First-principles data

Sr5P2O2 (No. 65) by r2SCAN => E_form -1.97 eV per atom
Cu5FeRh6O13 (No. 187) by r²SCAN+U (remark: the magnetic order is undecided) => highest magnetic moment on any atom 3.63 μB, μ0M 0.00 T